First-principles data

HSE06 hybrid DFT predicts that B on Si's site next to F on O's site in Si2N2O in Cmc21 (charge -1, spin 1/2, about C1 symmetry, nucleus: F with 1 Si at 1.69 Å, part of the defect, 1.69 Å from the atom with the most spin) (remark: this charge is never the stable one) has a spin-up minus spin-down electron count in the atom's Voronoi cell of 0.116 electrons, a l = 0 projected spin population in the atom's PAW sphere of 0.006 electrons and a p-orbital spin population in the atom's PAW sphere of 0.073 electrons.
rev-vdW-DF2 gives Zn(C2H5)2 adsorbed on Pt(111) (remark: some starts fell apart, so it may be short-lived) a shortest Zn-Pt distance (adsorbate Zn, surface Pt) of 2.50 angstrom, a max. Zn-C bond length (adsorbate) of 2.07 angstrom and a C–C bond length in the adsorbate of 1.51 angstrom.
binary-encounter-Bethe (BEB) theory on G0W0 levels//ωB97X-D3(BJ) gives gaseous Ti(OEt) (name: ethoxotitanium) (remark: not checked against measurements; a ground state's spin is unsure) a total electron ionization cross section at 8 eV of 0.600 Å², a total electron ionization cross section at 10 eV of 1.39 Å², a total electron ionization cross section at 12 eV of 2.39 Å², a total electron ionization cross section at 15 eV of 3.93 Å², a total electron ionization cross section at 20 eV of 6.61 Å² and a total electron ionization cross section at 30 eV of 10.1 Å².
r2SCAN with half a core hole predicts that an O atom (neighbours Zn at 1.92 Å (which has 4 O), In at 2.04 Å (4 O), In at 2.11 Å (5 O); 3.0 Å from the defect) at an O vacancy (charge 0; the missing O was bonded to 2 In and 1 Ga; nearest metals Ga at 1.6 Å, In at 1.8 Å, In at 2.4 Å, Ga at 3.4 Å and In at 3.6 Å) in InGaZnO4 in a low-density amorphous state at 4.75 g/cm³ (remark: such values missed their lab check; a learned potential made the glass) has an oxygen K-edge absorption threshold shift ΔE relative to the same atom in the absence of the defect of -0.39 eV and an O K-edge XAS spectral centroid relative to that of the same atom in the absence of the defect of -0.09 eV.
r2SCAN meta-GGA gives an O atom (bonded to 2 In and 2 Ga at 1.94 to 2.34 Å) in amorphous In-Ga oxide (In:Ga = 3:1) (defect-free, quenched sample 7) (remark: such values missed their lab check; a learned potential made the glass) a ¹⁷O C_Q of 2.22 MHz and an asymmetry parameter of the nuclear quadrupole interaction of 0.47.
harmonic transition-state theory on optB88-vdW//rev-vdW-DF2 gives the surface reaction MoO2Cl2* → MoO2Cl* + Cl* on silicon-terminated tetragonal MoSi2(112) precovered with 4.0 N(CH3)2/nm² (1.24 nm² of surface per periodic cell) (remark: the same calculation in rev-vdW-DF2 missed its lab check on clean surfaces' barriers; the surface itself rearranges; it may split as it lands; the saddle has no imaginary mode on a rigid slab; may be too fast, as any rise to the separated fragments isn't counted) a 200 °C forward rate constant, log10(k/s⁻¹) of 11.1, a 300 °C forward rate constant, log10(k/s⁻¹) of 11.4 and a 400 °C forward rate constant, log10(k/s⁻¹) of 11.6.
r2SCAN+rVV10 gives Y-substituted polar orthorhombic HfO2 with Y on 6.25% of cation sites and 1.56% of the O sites vacant to compensate it ((001) epitaxial film, biaxial strain of -2%, alloy modelled by one Hf30Y2O63 SQS, spatially uniform switching via a tetragonal structure) a cell volume per cation at the saddle point of 32.55 Å³ and a computed bandgap energy (at the transition state) of 4.31 eV.
r2SCAN on r2SCAN+rVV10 geometries gives the reaction Ge-S + H2S → Ge-SH + H-S of one molecule with one Ge-S bond in amorphous-phase GeS2 (avg. over 3 typical bond sites) (remark: barely checked against measurements; a learned potential made the glass; probably about 0.2 eV too low, to judge by coupled cluster on molecules) an energy of the transition state with respect to the separated reactants (free molecule and glass) of 1.52 eV and a reaction barrier measured from the molecule's most stable state beside the bond of 0.98 eV.
ωB97M-V//r2SCAN+rVV10 predicts that the reaction O-Ga(NMe2)2* + H → O-Ga(NMe2)(NMeCH2)* + H2 (hydrogen abstraction by a radical; following O-H* + Ga(NMe2)3 → O-Ga(NMe2)2* + HNMe2; the grafted Ga is bonded to one O and one OH of the surface) on α-cristobalite SiO2(101) with single silanols (one OH per surface Si) at 4.9 per nm² (cell cross-section 1.63 nm² parallel to the surface) (remark: not checked against measurements; includes a rearrangement after desorption) has an overall energy barrier including desorption (largest rise from any state to a later one) of 0.25 eV.
rev-vdW-DF2 on r2SCAN+rVV10 geometries predicts that one NH3 molecule in amorphous-phase GeO2 (remark: not checked against measurements; a learned potential made the glass; in some cells a lower path may be missing, or one of the path's saddles is unconfirmed, so the barrier may be too low) has a 5-cell median of the bottleneck energy on the easiest permeation path through the glass, relative to the permeant in vacuum of 0.14 eV and a median diffusion barrier over 5 cells (highest point on the lowest-barrier path through the glass, relative to the lowest-energy site) of 1.42 eV.
TASK predicts that an O vacancy with added S near the interface of amorphous HfO2 on amorphous In2O3 (2.4 Å into the amorphous In2O3 from interface 1) (remark: one site in one model; a metastable level in HSE06; the glass itself may hold the carrier; the passivant doesn't stay bonded at the defect; a nearby site is lower; a lower state of another sort isn't counted; includes a wider rearrangement of the stack; the same calculation in HSE06 missed its lab check) has a defect level (+6/+5) above EV of a-In2O3 of 1.55 eV.
HSE06 on r2SCAN geometries gives an O atom (bonded to 1 Ga and 3 Zn; 2.61 Å from the defect) at interstitial H (charge +1; as a hydroxyl; nearest metals Ga at 2.4 Å, Zn at 2.5 Å, Zn at 2.5 Å, Zn at 2.7 Å and Zn at 2.7 Å) in amorphous Ga-Zn mixed oxide with a molar Ga-to-Zn ratio of 1:2 (remark: such values missed their lab check; a learned potential made the glass; includes a lasting rearrangement of the glass) a ¹⁷O C_Q of 2.47 MHz.
ωB97M-V//r2SCAN+rVV10 predicts that the etch step (*Ge)SiF3 + HF(g) + H2O(g) → *GeH + H2O(g) + SiF4(g) (HF breaking the last Si-Ge back bond, with H2O as the proton's relay; once the site has reacted with 2 HF) on Si0.5Ge0.5(100)-(2×1) slab with every dimer atom bonded to a single H (site with one Si atom initially bonded to three F (1.58, 1.59, 1.59 Å) and one Ge (2.37 Å), 1.22 nm² surface cell) (remark: not checked against measurements; one random arrangement of the alloy) has a ΔEco-ads of the two molecules prior to reaction (negative means binding) of -0.80 eV, a reaction energy at infinite separation of both reactants and products of -1.29 eV, an energy of the adsorbed products relative to the separated reactants, before desorption of -1.85 eV and a total desorption energy of both gaseous products of 0.55 eV.
PBEsol on HSE06 geometries gives interstitial O (charge 0; 1.7 Å into the amorphous InGaZnO4 from the interface; nearest its centre are O at 0.0 Å, O at 1.4 Å and Ga at 1.9 Å) in a stack of a-SiO2 on a-InGaZnO4 (remark: atoms' shifts narrowly missed their lab check; one small model of the interface) an initial-state O 1s BE with the defect minus that without it, for one atom 1.4 Å from the defect center of 0.66 eV, an initial-state Ga 2p BE with the defect minus that without it, for one atom 1.9 Å from the defect center of -0.06 eV, an initial-state Zn 2p BE with the defect minus that without it, for one atom 2.0 Å from the defect center of -0.06 eV, an initial-state Zn 2p BE with the defect minus that without it, for one atom 2.7 Å from the defect center of -0.21 eV, an initial-state O 1s BE with the defect minus that without it, for one atom 2.8 Å from the defect center of -0.16 eV and an initial-state Zn 2p BE with the defect minus that without it, for one atom 2.8 Å from the defect center of -0.33 eV.
r2SCAN+rVV10 gives the reaction ZnEt* → Zn* + Et* (further dissociation; following ZnEt2 → ZnEt* + Et*; the grafted Zn is bonded to one Ge of the surface) on unpassivated Ge(100) p(2×2) surface with buckled dimers (cell cross-section 1.28 nm² parallel to the surface) a R(C-Ge) in the transition-state geometry, new bond of 2.31 angstrom, a R(Zn-Ge) in the transition-state geometry, new bond of 5.33 angstrom, a transition-state interatomic distance of the Zn–C bond broken in the reaction of 2.15 angstrom and a lower bound on the imaginary vibrational wavenumber of the transition state of 88 1/cm.
HSE06-D3//r2SCAN+rVV10 predicts that SiH(NMe2)3 adsorbed on aminated monoclinic HfO2(001), with 3.8 bridging NH2 and 3.8 bridging OH per nm² (not dissociated, surface concentration 0.95E14 cm-2) (remark: not checked against measurements; the surface is metastable, as it has a lower form) has a ΔE_ads (negative means binding) of -1.05 eV.
r2SCAN+rVV10 predicts that the reaction O-H* + SiMe(OMe)3 → O-SiMe(OMe)2* + MeOH (first ligand exchange) on hydroxylated α-Al2O3(0001), with 15.3 bridging OH per nm² (1.37 nm² cell) has a change in outward dipole moment per cell from the pre-reaction to the post-reaction surface (any gaseous product removed) of 0.13 e Å.
PBEsol on HSE06 geometries gives the Li_Al-B_Al complex in 2H-aluminum nitride (charge 0, spin 1, about C1 symmetry, nucleus: Al with 4 N at 1.87 to 1.91 Å, 4.73 Å from the atom with the most spin) (remark: the isotropic part lacks core polarization) a ²⁷Al isotropic hyperfine coupling constant of -9.15 MHz and a ²⁷Al anisotropic hyperfine constant b (A∥ = a + 2b) of 0.41 MHz.
optB88-vdW on rev-vdW-DF2 geometries predicts that an ordered monolayer of the amine C8H19N (R-NH2 → RNH2*, R = octyl) on clean h-La2O3(0001) surface (2.99 molecules per square nanometre, with 2 in the computational cell) (remark: not checked against measurements) has an energy change per molecule on reaction of the gas with the uncoated surface (negative if energy is released) of -1.58 eV.
harmonic transition-state theory on rev-vdW-DF2 gives the reaction Ru(dmbd)(CO)3* → Ru(CO)3* + dmbd* on Al-terminated RuAl(100) precovered with 1.2 dmbd per nm² (1.61 nm² cell, dmbd: 2,3-dimethylbutadiene) (remark: this method missed its lab check on clean surfaces' barriers; any barrier to entering the layer is left out; may be too fast, as any rise to the separated fragments isn't counted) a log10 of the reactive sticking coefficient at 300 °C, neglecting site blocking by the layer of -0.2.
HSE06 hybrid DFT predicts that an N vacancy near the interface of a Si3N4 layer on the polar faces of Al0.25Ga0.75N (5.0 Å into amorphous Si3N4 from interface 1 (metal-polar Al0.25Ga0.75N(0001)/Si3N4), site bonded to 3 Si) (remark: one site in one model; includes a wider rearrangement of the stack; this method missed its lab check) has a +1/0 CTL relative to the Al0.25Ga0.75N VBM of 2.62 eV, a (+1/0) charge transition level below the CBM of Al0.25Ga0.75N of 1.10 eV, a defect level (+1/0) above EV of a-Si3N4 of 2.08 eV, a depth of the (+1/0) defect level below the conduction band edge of amorphous Si3N4 of 2.36 eV, a 0/-1 CTL relative to the Al0.25Ga0.75N VBM of 3.21 eV and a (0/-1) charge transition level below the CBM of Al0.25Ga0.75N of 0.51 eV.
PBE0-D3(BJ)//ωB97X-D3(BJ) predicts that the gas-phase ion-pair formation e⁻ + Co(CO)2(NO)(NMe3) → Co(CO)2(NO)⁻ + NMe3⁺ + e⁻ (remark: not checked against measurements) has a thermodynamic energy threshold E_thr at 0 K of 6.90 eV.
HSE06 (partly with r2SCAN force constants) + T-matrix and Boltzmann transport gives Ta_C in 4H-silicon carbide (4H, C(k) site, q = +2, 1 unpaired e⁻, off-center Ta, no phonon-carrier scattering, n_def = 1×10²⁰ cm⁻³) (remark: the same calculation in r2SCAN missed its lab check on dopants that give free carriers; the defect's scattering is probably a little low; leaves out scattering by the defect's spin or reorientation; from a small supercell, whose images affect the defect strongly) a mean defect scattering rate of 2 THz phonons of 6.5 ns⁻¹, a mean defect scattering rate of 3 THz phonons of 510 ns⁻¹, a mean defect scattering rate of 4 THz phonons of 260 ns⁻¹, a mean defect scattering rate of 6 THz phonons of 130 ns⁻¹, a mean defect scattering rate of 8 THz phonons of 210 ns⁻¹ and a mean defect scattering rate of 12 THz phonons of 240 ns⁻¹.
r2SCAN ΔSCF on r2SCAN+rVV10 geometries predicts that a C atom (in C6H18N3Ti; bonded to 3 H and N; one of 6 alike) of the adsorbed product of the step Ti(NMe2)4 → Ti(NMe2)3* + NMe2* on pristine iridium (111) substrate (0.98 nm⁻² coverage) (remark: not checked against measurements; the product may have lower forms) has a core-level C 1s binding-energy shift (relative to C bonded to 3 H and N in gaseous Ti(NMe2)4, a mean over 8 such atoms, after adding the adsorbate-free surface's work function) of 0.03 eV, an initial-state part of the C 1s shift (relative to C bonded to 3 H and N in gaseous Ti(NMe2)4, a mean over 8 such atoms, after adding the adsorbate-free surface's work function) of 2.23 eV and a final-state (screening) part of the C 1s shift (relative to C bonded to 3 H and N in gaseous Ti(NMe2)4, a mean over 8 such atoms, after adding the adsorbate-free surface's work function) of -2.20 eV.